According to GFN1-xTB (tight binding), InGa2N3 (space group #119) (under uniaxial strain of +2% in the [001] direction) has a lowest q = 0 optical phonon frequency ν_opt (minus sign if imaginary) of 89.45 cm⁻¹.